DFT results

SrCuScTeS$_2$ [No. 63] was studied in r2SCAN, where its number of electrons in occupied 3d states per Cu atom equals 9.7, its band center ε_3d − E$_{VBM}$ of occupied Cu states equals -2.81 eV, its number of electrons in occupied 3d states per Sc atom equals 1.7, its number of electrons in occupied 5s states per Te atom equals 1.8, its band center ε_5s − E$_{VBM}$ of occupied Te states equals -11.61 eV and its number of electrons in occupied 5p states per Te atom equals 4.9.
Within r2SCAN+rVV10, CsAmS$_2$ [No. 166] is found to have a number of electrons in occupied 5p states per Cs atom of 5.9, a normalized first moment of the occupied Cs 5p projected density of states about E$_F$ of -9.13 eV, a number of electrons in occupied 6d states per Am atom of 1.9, a number of electrons in occupied 5f states per Am atom of 6.4, a normalized first moment of the occupied Am 5f projected density of states about E$_F$ of -0.95 eV and a number of electrons in occupied 3p states per S atom of 4.7.
Within r2SCAN, CuGaOS [No. 14] is found to have a number of electrons in occupied 3d states per Cu atom of 9.8, a band center ε_3d − E$_{VBM}$ of occupied Cu states of -1.97 eV, a number of electrons in occupied 4s states per Ga atom of 0.7, a band center ε_4s − E$_{VBM}$ of occupied Ga states of -8.43 eV, a number of electrons in occupied 4p states per Ga atom of 0.8 and a band center ε_4p − E$_{VBM}$ of occupied Ga states of -5.69 eV.
Within r2SCAN+U+rVV10, Cs$_3$CoBr$_5$ [No. 140] is found to have a number of electrons in occupied 5p states per Cs atom of 6.0, a band center ε_5p − E$_{VBM}$ of occupied Cs states of -6.69 eV, a number of electrons in occupied 3d states per Co atom of 7.3, a band center ε_3d − E$_{VBM}$ of occupied Co states of -3.21 eV, a number of electrons in occupied 4p states per Br atom of 5.7 and a band center ε_4p − E$_{VBM}$ of occupied Br states of -1.20 eV.
IrPTe [No. 61] was studied in r2SCAN, where its number of electrons in occupied 5d states per Ir atom equals 8.0, its band center ε_5d − E$_{VBM}$ of occupied Ir states equals -3.03 eV, its number of electrons in occupied 3p states per P atom equals 3.4, its band center ε_3p − E$_{VBM}$ of occupied P states equals -4.02 eV, its number of electrons in occupied 5s states per Te atom equals 1.8 and its band center ε_5s − E$_{VBM}$ of occupied Te states equals -11.99 eV.
La4CoIn3 [P4/mmm] was studied in r2SCAN, where its number of electrons in occupied 5s states per In atom equals 1.2, its normalized first moment of the occupied In 5s projected density of states about E$_F$ equals -5.30 eV, its number of electrons in occupied 5p states per In atom equals 2.0 and its normalized first moment of the occupied In 5p projected density of states about E$_F$ equals -1.43 eV.
Na$_2$Ni(CN)$_4$·3H$_2$O [No. 2] was studied in r2SCAN+rVV10, where its number of electrons in occupied 2p states per N atom equals 3.7, its band center ε_2p − E$_{VBM}$ of occupied N states equals -3.40 eV, its number of electrons in occupied 1s states per H atom equals 0.4 and its band center ε_1s − E$_{VBM}$ of occupied H states equals -7.63 eV.
YCoIrB$_2$ [No. 119] was studied in r2SCAN, where its number of electrons in occupied 4d states per Y atom equals 2.0, its normalized first moment of the occupied Y 4d projected density of states about E$_F$ equals -3.20 eV, its number of electrons in occupied 3d states per Co atom equals 7.9, its normalized first moment of the occupied Co 3d projected density of states about E$_F$ equals -2.03 eV, its number of electrons in occupied 5d states per Ir atom equals 7.8 and its normalized first moment of the occupied Ir 5d projected density of states about E$_F$ equals -4.36 eV.
Fr$_3$RbF$_4$ [No. 65] was studied in r2SCAN, where its number of electrons in occupied 4p states per Rb atom equals 6.0, its band center ε_4p − E$_{VBM}$ of occupied Rb states equals -8.12 eV, its number of electrons in occupied 2p states per F atom equals 5.8 and its band center ε_2p − E$_{VBM}$ of occupied F states equals -0.66 eV.
Within r2SCAN+rVV10, RbTl3Ce2Se6 [C2/m] is found to have a number of electrons in occupied 4f states per Ce atom of 1.0, a band center ε_4f − E$_{VBM}$ of occupied Ce states of -1.13 eV, a number of electrons in occupied 4p states per Se atom of 4.5 and a band center ε_4p − E$_{VBM}$ of occupied Se states of -2.00 eV.
Ti$_3$NiIr$_2$Al$_3$ [No. 189] was studied in r2SCAN, where its number of electrons in occupied 3d states per Ti atom equals 2.8, its normalized first moment of the occupied Ti 3d projected density of states about E$_F$ equals -2.31 eV, its number of electrons in occupied 3d states per Ni atom equals 8.9, its normalized first moment of the occupied Ni 3d projected density of states about E$_F$ equals -2.40 eV, its number of electrons in occupied 5d states per Ir atom equals 8.0 and its normalized first moment of the occupied Ir 5d projected density of states about E$_F$ equals -3.49 eV.
SrAu$_2$GaAl [No. 129] was studied in r2SCAN, where its number of electrons in occupied 3p states per Al atom equals 2.5 and its normalized first moment of the occupied Al 3p projected density of states about E$_F$ equals -3.03 eV.
Within r2SCAN+rVV10, PtBi$_2$Se [No. 166] is found to have a number of electrons in occupied 5d states per Pt atom of 9.1, a normalized first moment of the occupied Pt 5d projected density of states about E$_F$ of -3.35 eV, a number of electrons in occupied 6s states per Bi atom of 1.9, a normalized first moment of the occupied Bi 6s projected density of states about E$_F$ of -10.90 eV, a number of electrons in occupied 6p states per Bi atom of 2.8 and a normalized first moment of the occupied Bi 6p projected density of states about E$_F$ of -3.64 eV.
Within r2SCAN+rVV10, Ba$_8$As$_5$F [No. 82] is found to have a number of electrons in occupied 5p states per Ba atom of 6.0, a band center ε_5p − E$_{VBM}$ of occupied Ba states of -13.24 eV, a number of electrons in occupied 4s states per As atom of 1.8, a band center ε_4s − E$_{VBM}$ of occupied As states of -8.80 eV, a number of electrons in occupied 4p states per As atom of 4.9 and a band center ε_4p − E$_{VBM}$ of occupied As states of -0.86 eV.
Within r2SCAN, TlCd$_3$O$_4$ [No. 31] is found to have a number of electrons in occupied 6s states per Tl atom of 1.2, a normalized first moment of the occupied Tl 6s projected density of states about E$_F$ of -5.87 eV, a number of electrons in occupied 6p states per Tl atom of 0.9, a normalized first moment of the occupied Tl 6p projected density of states about E$_F$ of -4.64 eV, a number of electrons in occupied 4d states per Cd atom of 9.9 and a normalized first moment of the occupied Cd 4d projected density of states about E$_F$ of -8.40 eV.
Within r2SCAN+rVV10, LaCuBr$_4$ [No. 15] is found to have a number of electrons in occupied 5d states per La atom of 1.6, a number of electrons in occupied 4f states per La atom of 0.2, a band center ε_4f − E$_{VBM}$ of occupied La states of -2.27 eV, a number of electrons in occupied 3d states per Cu atom of 9.8, a band center ε_3d − E$_{VBM}$ of occupied Cu states of -0.87 eV and a number of electrons in occupied 4p states per Br atom of 5.4.
Within r2SCAN+rVV10, NaGaPo$_2$ [No. 140] is found to have a number of electrons in occupied 4s states per Ga atom of 1.2, a normalized first moment of the occupied Ga 4s projected density of states about E$_F$ of -6.29 eV, a number of electrons in occupied 4p states per Ga atom of 1.8, a normalized first moment of the occupied Ga 4p projected density of states about E$_F$ of -4.45 eV, a number of electrons in occupied 6p states per Po atom of 4.4 and a normalized first moment of the occupied Po 6p projected density of states about E$_F$ of -2.15 eV.
Within r2SCAN, K$_2$RhF$_6$ [No. 164] is found to have a number of electrons in occupied 3p states per K atom of 6.0, a band center ε_3p − E$_{VBM}$ of occupied K states of -11.25 eV, a number of electrons in occupied 4d states per Rh atom of 6.6, a band center ε_4d − E$_{VBM}$ of occupied Rh states of -3.38 eV, a number of electrons in occupied 2p states per F atom of 5.6 and a band center ε_2p − E$_{VBM}$ of occupied F states of -3.57 eV.
Within r2SCAN, KCoZrS$_3$ [No. 11] is found to have a number of electrons in occupied 3p states per K atom of 6.0, a band center ε_3p − E$_{VBM}$ of occupied K states of -14.42 eV, a number of electrons in occupied 3d states per Co atom of 7.7, a band center ε_3d − E$_{VBM}$ of occupied Co states of -2.29 eV, a number of electrons in occupied 4d states per Zr atom of 2.7 and a number of electrons in occupied 3p states per S atom of 4.8.
Within r2SCAN, SmSbO$_4$ [No. 14] is found to have a number of electrons in occupied 5d states per Sm atom of 1.1, a band center ε_5d − E$_{VBM}$ of occupied Sm states of -2.21 eV, a number of electrons in occupied 5s states per Sb atom of 0.7, a band center ε_5s − E$_{VBM}$ of occupied Sb states of -7.75 eV, a number of electrons in occupied 5p states per Sb atom of 1.1 and a band center ε_5p − E$_{VBM}$ of occupied Sb states of -4.29 eV.
Within r2SCAN, MnFe$_2$Pd$_9$ [No. 123] is found to have a number of electrons in occupied 3d states per Mn atom of 5.4, a normalized first moment of the occupied Mn 3d projected density of states about E$_F$ of -2.86 eV, a number of electrons in occupied 3d states per Fe atom of 6.3, a normalized first moment of the occupied Fe 3d projected density of states about E$_F$ of -4.02 eV, a number of electrons in occupied 4d states per Pd atom of 9.3 and a normalized first moment of the occupied Pd 4d projected density of states about E$_F$ of -2.87 eV.
Within r2SCAN, CaVO2(PO4) [P21/c] is found to have a number of electrons in occupied 3d states per V atom of 2.9, a band center ε_3d − E$_{VBM}$ of occupied V states of -3.38 eV, a number of electrons in occupied 3p states per P atom of 1.0, a band center ε_3p − E$_{VBM}$ of occupied P states of -5.03 eV, a number of electrons in occupied 2p states per O atom of 4.9 and a band center ε_2p − E$_{VBM}$ of occupied O states of -2.60 eV.
SrAg$_6$Ge$_2$ [No. 123] was studied in r2SCAN, where its number of electrons in occupied 4d states per Ag atom equals 9.8, its normalized first moment of the occupied Ag 4d projected density of states about E$_F$ equals -4.88 eV, its number of electrons in occupied 4s states per Ge atom equals 1.6, its normalized first moment of the occupied Ge 4s projected density of states about E$_F$ equals -8.72 eV, its number of electrons in occupied 4p states per Ge atom equals 3.4 and its normalized first moment of the occupied Ge 4p projected density of states about E$_F$ equals -2.81 eV.
Cs$_4$AgIBr$_2$ [No. 10] was studied in r2SCAN+rVV10, where its number of electrons in occupied 5p states per Cs atom equals 6.0, its band center ε_5p − E$_{VBM}$ of occupied Cs states equals -8.72 eV, its number of electrons in occupied 4d states per Ag atom equals 10, its band center ε_4d − E$_{VBM}$ of occupied Ag states equals -2.79 eV, its number of electrons in occupied 5p states per I atom equals 5.8 and its band center ε_5p − E$_{VBM}$ of occupied I states equals -2.21 eV.